With r²SCAN, we obtain for CdZn4S5 (R3m) (remark: doubtful: it includes the strain energy of another functional's geometry) a formation energy of -0.92 eV per atom.
With r²SCAN, we obtain for trigonal ScGe₂SbSe₅ (#156) (remark: doubtful: it includes the strain energy of another functional's geometry) a formation energy of -0.65 eV per atom.